Computed values

| crystal | symmetry | system | functional | remark | result |
|---|---|---|---|---|---|
| the reaction Ni(CH2CHCH2)2* → Ni(CH2CHCH2)(CH2CHCH)* + H* on Si-terminated NiSi2(111) precovered with 5.2 I per nm² | - | 1.15 nm² cell | harmonic transition-state theory on r²SCAN+rVV10//rev-vdW-DF2 | the same calculation in rev-vdW-DF2 missed its lab check on clean surfaces' barriers; may be too fast, as any rise to the separated fragments isn't counted | base-10 logarithm of the forward reaction rate constant in s⁻¹ at 200 °C 5.7; base-10 logarithm of the forward reaction rate constant in s⁻¹ at 300 °C 6.9; base-10 logarithm of the forward reaction rate constant in s⁻¹ at 400 °C 7.9; log10 of the reactive uptake coefficient at 300 °C, excluding site blocking by the layer 0.0 |
| Al2Pt | Fm-3m | fluorite-type structure, in shear on (110) along [1-10], other stresses relaxed | RPBE | past the first instability in r2SCAN | τ_true at shear strain γ = 14% 4.31 GPa; τ_true at shear strain γ = 17.5% 5.30 GPa; τ_true at shear strain γ = 21% 6.47 GPa; τ_true at shear strain γ = 24.5% 7.74 GPa; τ_true at shear strain γ = 28% 9.23 GPa; τ_true at shear strain γ = 31.5% 10.9 GPa |
| wurtzite AlN | P63mc | Zn on Al's site next to a vacancy of N, charge +1, spin 1/2, about Cs symmetry, nucleus: Zn with 3 N at 1.95 to 1.97 Å, part of the defect, 3.38 Å from the atom with the most spin | r²SCAN on HSE06 geometries | the isotropic part lacks core polarization | isotropic hyperfine coupling constant of ⁶⁷Zn -2.60 MHz; ⁶⁷Zn anisotropic hyperfine constant b (A∥ = a + 2b) 5.16 MHz |
| Mn_Ni defect at the Σ9 (221)[1-10] symmetric tilt GB in CsCl-type NiAl | - | 1.35 solute atoms per nm² | RPBE | not checked against measurements; a lower structure may exist | segregation energy relative to the equivalent site in bulk NiAl (negative if bound), most stable site -0.43 eV |
| (100)-oriented Si slab with a 2×1 reconstruction and every dimer atom singly terminated by F | - | one impact of a neutral 25 eV F atom, incident along the normal, on a line that passes 1.31 Å from Si 2.5 Å below the top and 0.63 Å from Si 3.9 Å below the top, slab at 0 K, depths below the host's highest atom, negative above it | r²SCAN molecular dynamics | one trajectory, not a mean | instantaneous projectile kinetic energy (t = 542.8 fs) 0.02 eV |
| reaction ZrCl* + H* → Zr* + HCl* on Al-terminated D023-ZrAl3(110) | - | - | harmonic transition-state theory on rev-vdW-DF2 | this method missed its lab check on barriers; no saddle was found on the path | 300 °C reverse rate constant per site at unit coverages, log10(k/s⁻¹) 13.0 |
| a-InZnO (In:Zn = 1:5) | - | O atom (bonded to 1 In and 3 Zn; 3.33 Å from the defect) at two interstitial H from a split H2 (charge 0; as one H on metal and a hydroxyl; the metals nearest to either H are Zn at 1.6 Å, Zn at 2.4 Å, Zn at 2.5 Å, In at 2.6 Å and In at 2.7 Å) | DFT (r2SCAN) | such values missed their lab check; a learned potential made the glass; includes a lasting rearrangement of the glass | ¹⁷O quadrupole coupling C_Q (eQV_zz/h) -2.03 MHz; η_Q 0.36 |
| bixbyite In2O3 | Ia-3 | Ca on In's site, on the 24d site with 6 O neighbours at a mean 2.19 Å | r²SCAN with HSE06 band edges | the host's gap may be too narrow; the carriers probably lie mostly on the host's atoms; this method missed its lab check | (+1/-1) defect level above the top of the valence band 0.91 eV; (+1/-1) defect level below the bottom of the conduction band 1.70 eV |
| Mo(110), with half a layer of O in threefold hollows (2×1) | - | W atom (bonded to 5 Cl, and to O of the surface) of intact adsorbed WCl5, coverage 0.89 per nm² | PBEsol ΔSCF on r²SCAN+rVV10 geometries | not checked against measurements; partly dissociated, with a bond stretched by over 18%; at best metastable, as a reacted form is lower; about the mean of a spin-split line; may include a change of magnetic state; less sure for a transition metal in a compound | work-function-corrected W 4f7/2 binding energy shift vs. W with 6 bonded F neighbours in WF6 vapour (Φ of the adsorbate-free surface added) -7.55 eV |
| rutile TiO2/SnO2 (101) superlattice | - | 3 and 1 cation planes in turn, stress-free | DFT (PBEsol) | not checked against measurements; the rutile cell can't hold a distortion that may lower it | ΔE relative to 0.75 TiO2 (rutile) + 0.25 SnO2 (rutile) 56.6 meV per formula unit |
| bare W(100) | - | one impact of a neutral 25 eV He atom, incident along the normal, on a line that passes 0.55 Å from W at the top and 1.49 Å from W 1.5 Å below the top, slab at 0 K, depths below the host's highest atom, negative above it | r²SCAN molecular dynamics | one trajectory, not a mean | PE gain (t = 13.1 fs) 1.84 eV; PE gain (t = 17.1 fs) 0.74 eV; PE gain (t = 22.9 fs) 0.54 eV; PE gain (t = 28.7 fs) 0.29 eV; PE gain (t = 32.5 fs) 0.32 eV; PE gain (t = 72.9 fs) 0.94 eV |
| amorphous In-Zn oxide (In:Zn = 5:1) | - | O atom (neighbours In at 2.09 Å (which has 4 O), In at 2.13 Å (4 O), In at 2.26 Å (6 O), In at 2.34 Å (6 O); 2.61 Å from the defect) at an O vacancy (charge +2; the missing O was bonded to 3 In and 1 Zn; nearest metals Zn at 2.5 Å, In at 2.6 Å, In at 2.7 Å, In at 2.7 Å and In at 3.0 Å), 1 eV broadening, energy scale calibrated to ZnO's measured peak | r²SCAN with half a core hole | such values missed their lab check; a learned potential made the glass | oxygen K-edge XAS onset (0.25 Mb cross-section threshold) 531.07 eV; O K-edge XAS centroid (528–548 eV) 538.22 eV; oxygen K-edge absorption peak energy (1st of 2 peaks) 533.0 eV; energy position of oxygen K-edge XANES peak 2 of 2 538.8 eV |
| bare Al(111) substrate | - | ordered monolayer of the phosphonic acid C11H25O3P (R-PO(OH)2 → RPO3H* + ½ H2, R = undecyl), 4.15 molecules per nm², 2 per cell | r²SCAN+rVV10 on rev-vdW-DF2 geometries | not checked against measurements | work function of the surface without the monolayer 4.15 eV |
| HfO2 | Pca2_1 | complex of La incorporated on the Hf sublattice and Si incorporated on the Hf sublattice, in its lowest form at each charge | DFT (r2SCAN) | not checked against measurements | relaxation volume at charge -1, Fermi level at the top of the valence band 16.4 Å^3; V_rel (q = -1, E_F = CBM) 14.6 Å^3; strain derivative of the defect formation energy, dE_f/dε, for biaxial tension in the (001) plane, q = -1, E_F at the VBM -346 meV/%; formation energy strain slope, uniaxial tension ∥ [100], q = -1, E_F − E_VBM = 0 -128 meV/% |
| non-crystalline GeSe | - | one N2 molecule, at one cell's lowest site, centred 2.87 Å from the nearest atom of the undisturbed glass, closest contact N to Ge 3.07 Å | PBE0-D3(BJ) on r²SCAN+rVV10 geometries | not checked against measurements; a learned potential made the glass | incorporation energy relative to the isolated gas species (negative if bound) 0.23 eV |
| α-cristobalite SiO2(101) surface with 4.9 single silanol groups/nm² | - | reaction O-Zr(NEtMe)(OH)2* + H2O → O-Zr(OH)3* + HNEtMe (co-reactant's ligand exchange; following O-H* + Zr(NEtMe)4 → O-Zr(NEtMe)3* + HNEtMe and then O-Zr(NEtMe)3* + H2O → O-Zr(NEtMe)2(OH)* + HNEtMe and then O-Zr(NEtMe)2(OH)* + H2O → O-Zr(NEtMe)(OH)2* + HNEtMe; the grafted Zr is bonded to one O and one OH of the surface), 1.63 nm² cell | HSE06-D3(BJ)//r²SCAN+rVV10 | not checked against measurements | pre-reaction adsorption energy (negative = energetically favorable) -0.60 eV; E(separated products) − E(separated reactants) -0.49 eV; reaction energy from isolated reactants to adsorbed products (before desorption) -1.49 eV; desorption energy E_des of the gaseous product 1.00 eV |
| O vacancy close to the GaN(0001)/Al2SiO5 interface | - | 3.3 Å into the amorphous Al2SiO5 from interface 1, the Ga face, (0001), of GaN against Al2SiO5, at a site bonded to 2 Al + 1 Si | hybrid DFT (HSE06) | one site in one model; one charge is only metastable; includes a wider rearrangement of the stack; not converged with the cell's size; a lower structure may be missing; this method missed its lab check; includes rebonding | defect transition level above the valence band of GaN for charge +1 → +2, without lattice relaxation after the transition 0.02 eV; relaxation energy after the vertical transition from charge +1 to +2 4.42 eV; mass-weighted displacement ΔQ between charge states +2 and +1 14.6 amu^½ Å |
| NH2NH on Ru(10-15) with 1.2 chd nm⁻² preadsorbed | - | 1.69 nm² cell, chd: 1,3-cyclohexadiene | r²SCAN+rVV10//rev-vdW-DF2 | the same calculation in rev-vdW-DF2 missed its lab check on clean surfaces | formation energy ΔE_f with respect to gaseous NH3 and H2 0.11 eV |
| amorphous Si3N4 (NH2: 4.3 nm⁻², NH: 4.3 nm⁻²) | - | C atom (in a molecule with no bond to the surface; bonded to 3 H and C) of intact adsorbed EtOH, coverage 0.86 per nm² | r²SCAN ΔSCF on r²SCAN+rVV10 geometries | not checked against measurements; one small patch, and a learned potential made the glass; the surface is metastable, as it has a lower form | core-level shift of C 1s with respect to the C bonded to 3 H and C in gaseous ethanol -1.44 eV; initial-state part of the C 1s shift (relative to C bonded to 3 H and C in gaseous EtOH) -0.21 eV; final-state (screening) part of the C 1s shift (relative to C bonded to 3 H and C in gaseous EtOH) -1.23 eV |
| rutile O2Ti | P4_2/mnm | Mo incorporated on the Ti sublattice, net spin 2 μB at charge 0 and 3 μB at charge -1, in a metastable form at charge 0 | hybrid DFT (HSE06) | depends on the cell's size; such energies were too low in their lab check | Franck-Condon photoionization energy for electron release from charge -1 1.40 eV |
| 4H-CSi | - | complex of Cl incorporated on the C sublattice and interstitial N, 4H polytype, charge -1, spin 1/2, on the hexagonal site of C, about Cs symmetry, nucleus: C with 4 Si at 1.88 to 1.89 Å, 3.54 Å from the atom with the most spin, mean of 2 alike | hybrid DFT (HSE06) | - | A(¹³C) principal value (smallest in magnitude) 23.0 MHz; A(¹³C) principal value (second largest in magnitude) 23.1 MHz; ¹³C hyperfine principal value A_zz (largest in magnitude) 23.7 MHz; core spin-polarisation contribution to the ¹³C Fermi contact term 0.62 MHz |
| ordered Ga0.5Al0.5Sb | P-4m2 | interstitial Ti, an ordered alloy | r²SCAN+rVV10 | - | nearest-neighbour distance d_NN of Ti (neighbour: Ga), charge +2 2.75 Å; nearest-neighbour distance d_NN of Ti (neighbour: Ga), charge +1 2.71 Å |
| gas-phase dissociative ionization e⁻ + Ir(Me-amd) → Ir⁺ + Me-amd + 2 e⁻ | - | Me-amd: N,N'-dimethylacetamidinato | CCSD(T)//ωB97X-D3(BJ) | not checked against measurements; a large triples correction; includes a large, rough spin-orbit shift; a ground state's spin is unsure | thermochemical threshold at 0 K 11.85 eV |
| Co substituting for Ni at the coincidence interface of NiAl(110) with Ta-terminated WC-type TaN(0001) | - | substituting on the most compressed Ni site, one solute atom per 1.51 nm², matched at 13:20 surface cells, rotated by 16.1°, TaN strained by 1.5% and -0.6% | DFT (r2SCAN) | not checked against measurements; an idealized interface, with no sites tried inside the TaN | segregation energy E_seg (zero: solute substituting in bulk NiAl, negative: bound) 0.01 eV |
| bilayer of GaSe-type Ga2SSe (Se-Ga-Ga-S from the bottom) on GaSe with its upper layer shifted 5/6 of the cell's long diagonal from AbbA AccA stacking | - | sites lettered from the bottom, anions in capitals, strained to a common lattice, AbbA BaaB is at 1/3 | r²SCAN+rVV10 | not checked against measurements | E_rel vs. AbbA BaaB stacking 40.84 meV per unit cell; interlayer distance between facing atomic planes 3.687 Å; electrostatic potential jump from the vacuum below to the vacuum above -221.2 mV |
| AlAs | F-43m | in tension along [210], other stresses relaxed | DFT (r2SCAN) | - | d(Al–As) of the most stretched bond at tensile strain ε = 0% 2.457 Å; d(Al–As) of the most stretched bond at tensile strain ε = 1% 2.464 Å; d(Al–As) of the most stretched bond at tensile strain ε = 2.5% 2.474 Å; d(Al–As) of the most stretched bond at tensile strain ε = 5% 2.493 Å; d(Al–As) of the most stretched bond at tensile strain ε = 7.5% 2.514 Å; d(Al–As) of the most stretched bond at tensile strain ε = 10% 2.539 Å |
| the aqueous cleavage of the Ge-O bond of Ge(OGeH3)2(OH)-OGeH3 (a cluster model of GeO2) by HCl | - | 3 further explicit waters, etchant at 1 mol/L, its parts already together, associative path | ωB97M-V/C-PCM//B3LYP-D4 | this method missed its lab check | Δ‡G at 25 °C (greatest increase from the reactants or any preceding local minimum) 18.1 kJ mol⁻¹; log₁₀(k_TST/s⁻¹) per bond (25 °C, [preassociated etchant] = 1 M) 9.6 |
| aqueous Sc-N scission with HF as the etching species (Sc(OH)2(H2O)-NHSc(OH)2(H2O) cluster for ScN) | - | 3 further explicit waters, etchant at 1 mol/L, a path on which the metal first binds the new group | ωB97M-V/C-PCM//B3LYP-D4 | this method missed its lab check; includes the metal's uptake of water; the metal may hold too few waters; forms with a further bridge, which can be much lower, were left out | relative Gibbs energy of TS1 (Sc-F formation, 25 °C, separated reactants taken as zero) -79.4 kJ mol⁻¹; Gibbs free energy of TS2 (Sc–N bond cleavage with H transfer) relative to the separated reactants at 25 °C -83.4 kJ mol⁻¹; ΔG(separated reactants → product complex) at 25 °C -204.5 kJ mol⁻¹ |
| the reaction 9 MoO2Br2(g) + 13 SiCl4(g) + 26 H2(g) → Mo3Si(s) + 6 MoOBr3(g) + 12 SiO(g) + 52 HCl(g) | - | - | ωB97M-V with measured sublimation enthalpies and rev-vdW-DF2's formation energy of the solid | this method missed its lab check | ΔH(298 K) of reaction 49.78 eV |
| a-InGaO (In:Ga = 3:1) | - | O atom (of those within 4 Å) whose 1s level changes most at an O vacancy (charge 0) | r²SCAN with half a core hole | such values missed their lab check; a learned potential made the glass; some sites may ionize in a larger cell; some sites aren't minima in HSE06; some sites include a lasting rearrangement of the glass | mean O K-edge leading-edge position at 0.25 Mb for the 3 sites with 3 In and 1 Ga in the first coordination shell (1 eV broadening, calibrated to the experimental ZnO peak position) 531.45 eV; 5-site average of the K-shell photoabsorption threshold E_th of O in 4-fold In coordination (0.25 Mb crossing, 1 eV smearing, calibrated to the experimental ZnO peak position) 530.89 eV; mean O K-edge leading-edge position at 0.25 Mb for the 3 sites with 1 In and 2 Ga in the first coordination shell (1 eV broadening, calibrated to the experimental ZnO peak position) 531.71 eV; centre of gravity of the oxygen K-edge absorption spectrum over 528–548 eV, with 1 eV broadening and calibration to the measured peak of ZnO, averaged across 28 sites 538.41 eV; O K-edge XANES centroid energy (min. of 28 sites, range 528–548 eV, broadening 1 eV, calibrated to the expt. ZnO peak) 537.65 eV |
| B2Hf | P6/mmm | interstitial O (O_i) diffusion | r²SCAN+rVV10 on rescaled r²SCAN geometries | not checked against measurements | migration energy for three-dimensional diffusion excluding zero-point energy 1.05 eV; 3D diffusion barrier with r2SCAN zero-point correction 1.01 eV |
| amorphous InGaZnO4 (cooled at 3 K/ps) | - | O atom (neighbours Ga at 1.89 Å (which has 5 O), Zn at 2.11 Å (5 O), In at 2.13 Å (6 O), In at 2.25 Å (6 O)), defect-free, quenched sample 8, 1 eV broadening, energy scale calibrated to ZnO's measured peak | r²SCAN with a full core hole | not checked against measurements; a learned potential made the glass | oxygen K-edge photoabsorption cross section at peak 1 of 2 1.34 Mb; O K-edge XAS peak cross-section (peak 2 of 2) 0.77 Mb |